Simulation summary

compound & symmetry & functional & result \\
\hline
tetragonal LaFe$_{2}$In$_{2}$B & P4/mmm & SOGGA & density of states within about 0.2 eV of the Fermi energy 0.706 states/eV per atom \\
TiNbMoCu & F-43m & PBEsol & density of states within about 0.2 eV of the Fermi energy 0.995 states/eV per atom; Fermi-surface average of v$_{F}$ 3.408 10⁵ m/s; arithmetic mean of the Voigt and Reuss shear moduli 51.30 GPa; E$_{Hill}$ 140.9 GPa; elastic constant C$_{11}$ 228.3 GPa; elastic constant C$_{12}$ 163.9 GPa \\